bare Ni(111), ordered monolayer of the thiol C6HF5S (R-SH → RS* + ½ H2, R = pentafluorophenyl), 2.75 molecules per nm², 1 per cell by BEEF-vdW on rev-vdW-DF2 geometries (remark: not checked against measurements; uncertain by about 0.2 μB; a lower structure may have been missed) => change in the ferromagnetic slab's spin moment on coating -0.7 μB per molecule
bare (0001)-oriented cobalt surface, ordered monolayer of the thiol C11H25NS (R-SH → RS* + ½ H2, R = 11-aminoundecyl), 3.81 molecules per nm², 1 per cell by rev-vdW-DF2 (remark: not checked against measurements; uncertain by about 0.2 μB) => change in the ferromagnetic slab's spin moment on coating -0.6 μB per molecule